Calculated properties

We ran r²SCAN+D3(BJ) on AsCoO4 (space group C2/m) and found that its volume is 10.3 Å3/atom.
We ran r²SCAN on Pb4Se3Te (space group Imm2) and found that its formation enthalpy is -0.62 eV atom⁻¹.
We ran HSE06 on ordered Mg0.8Zn0.2Se (space group I-4m2) and found that its volume is 25.6 Å3/atom.
We ran PBEsol on Ba3Os2P6Rh3Ru (space group F222) and found that its bulk modulus B_0 is 103 GPa.
We ran HSE06 on a Si-on-O substitution (site 3 of 4) in Sr2GeO4 (strontium orthogermanate) (space group P21/c) (1 in every 16 substituted) and found that its calculated largest energy gap near the Fermi level is 2.196 eV and its calculated energy of the lowest unoccupied state relative to the highest occupied state is 2.196 eV.
We ran r²SCAN on GaRh3Sc2(10-10) surface (space group P-3m1) (3.8-Å-thick slab) and found that its vacuum work function is 3.95 eV.
When a (110) slab of AlRh2Ta (approximately 10 Å thick, with Sn on the outermost Al sites) is calculated with PBEsol, the average distance from each atom to its closest neighbor is 2.597 Å, the distance between the outermost atomic planes is 9.127 Å and the substituent–host NN distance in the slab is 2.698 Å.
When AsIn3P2(100) surface (space group Pmn21) (4.2-Å-thick slab) is calculated with HSE06, the electron affinity is 3.34 eV.
We ran HISS on a (11-20) slab of CaIrLa2 (roughly 8 angstroms thick, using the ordered phase's crystallographic axes, outermost calcium atoms replaced by barium) and found that its vacuum work function is 2.64 eV.
We ran HSE06+D3(BJ) on In15Ga9Te12As2Se10 (space group Cm) (far pair) (remark: doubtful: the moment doesn't fit the electron count, so bands are partly filled on this k-mesh) and found that its calculated energy of the lowest unoccupied state relative to the highest occupied state is 0.000 eV, its total spin magnetic moment of the cell is 1.5 μ_B and its largest local spin magnetic moment μ_spin is 0.231 μ_B.
When neutral H at an interstitial site in ordered Zr1.25Ti0.75N (space group Pmm2) (periodic cell with 36 atoms) is calculated with r²SCAN, the maximum host-atom displacement is 0.091 Å.
When a (100) slab of CaGaIr2Si (roughly 8 angstroms thick, using the ordered phase's crystallographic axes, outermost calcium atoms replaced by strontium) is calculated with HSE06, the vacuum work function is 3.81 eV.
When ordered Mg0.4Cd0.6S0.2Te0.8(100) surface (space group Imm2) (9.0-Å-thick slab) is calculated with PBEsol+D3(BJ), the electron affinity is 3.54 eV.
When AlC2KO6 (space group R-3) is calculated with PBEsol, the single-crystal elastic constant C13 is 37.75 GPa, the single-crystal elastic constant C33 is 59.57 GPa, the single-crystal elastic constant C44 is 20.73 GPa and the Hill-averaged Poisson ratio is 0.258.
We ran HSEsol on Mo3WCr9 (space group R3m) and found that its density of states within about 0.4 eV of the Fermi energy is 0.669 states/eV per atom and its E_mix (ref. W4Cr9 and Mo4Cr9, both R-3m) is 0.764 meV per atom.
We ran r²SCAN on a neutral C-on-Si antisite (next to 1 Ge and 3 Si) in GeSi4C (space group Imm2) (30-atom cell) and found that its mean outward relaxation of the nearest neighbours around the defect is -0.285 Å and its maximum host-atom displacement is 0.342 Å.
We ran r²SCAN on a neutral Si-on-Ge antisite in GeLa5Si2 (space group Fmmm) (periodic cell with 32 atoms) and found that its mean outward relaxation of the nearest neighbours around the defect is -0.035 Å and its maximum host-atom displacement is 0.338 Å.
When a Sb-on-Ca substitution in Ca6O8Ta (space group Fm-3m) (Sb doping level: 8.33%) is calculated with r²SCAN, the relative variation of the volume per atom is 4.782 %.
We ran r²SCAN on La2Zn6SiGe (space group Amm2) and found that its bulk modulus B_0 is 83 GPa.
When a P-on-Te substitution in Nb5Te4 (space group I4/m) (1 in every 12 substituted) is calculated with PBEsol, the substitution energy E_sub is -1.01 eV.
When C5OTi6 (space group C2/m) is calculated with LDA (remark: doubtful: it includes the strain energy of another functional's geometry), the formation enthalpy is -1.39 eV atom⁻¹.
When Al2BaSi2(101) surface (space group I4/mmm) (4.0-Å-thick slab) is calculated with LDA, the calculated band gap is 0.00 eV.
When AsCuIn2Se2(100) surface (space group I-4m2) (4.2-Å-thick slab) is calculated with LDA (remark: doubtful: it includes the strain energy of another functional's geometry), the specific surface energy is 0.48 J/m^2.
We ran PBEsol on D03 Mg3Pr(110) surface (5.2-Å-thick slab) (remark: doubtful: the run may have ended in a false, metastable or unconverged electronic or spin state) and found that its specific surface energy is 0.92 J/m^2.
We ran HSE06 on Au6RhZr2(001) surface (space group C2/m) (18.7-Å-thick slab) and found that its calculated band gap is 0.00 eV.
When a neutral Hf vacancy in Ge3HfO8 (space group P2/m) (periodic cell with 48 atoms) is calculated with r²SCAN+rVV10 (remark: doubtful: the moment doesn't fit the electron count, so bands are partly filled on this k-mesh), the total spin magnetic moment of the cell is 3.889 μ_B and the largest local spin magnetic moment μ_spin is 0.764 μ_B.
We ran r²SCAN on As substituting for Si (site 6 of 6) in SnGe3Si6 (space group R3m) (1 in 42) (remark: doubtful) and found that its substitution energy E_sub is 0.54 eV.
We ran r²SCAN on Cu2InRh(100) surface (space group I-4m2) (7.8-Å-thick slab) (remark: doubtful) and found that its density of states within about 0.2 eV of the Fermi energy is 0.504 states/eV per atom.
We ran HSE06 on a S-on-P substitution in chalcopyrite cadmium germanium phosphide (1 in every 16 substituted) (remark: doubtful: it includes the strain energy of another functional's geometry) and found that its substitution energy E_sub is 0.54 eV.
When rutile tin dioxide(101) surface (space group P42/mnm) (13.3-Å-thick slab) is calculated with v2-sregTM, the electron affinity is 6.23 eV. Experimentally, SnO2 (P42/mnm) has an electron affinity of 4.8 eV.
We ran HSE06 on Re3Cl8F (space group C2/m) (middle pair) (remark: doubtful: the cell may not be fully relaxed) and found that its calculated largest energy gap near the Fermi level is 1.335 eV and its calculated energy of the lowest unoccupied state relative to the highest occupied state is 1.335 eV.
When Pb2HfNbO6 (space group I4mm) is calculated with PBEsol, the density of states within about 0.4 eV of the Fermi energy is 0.383 states/eV per atom.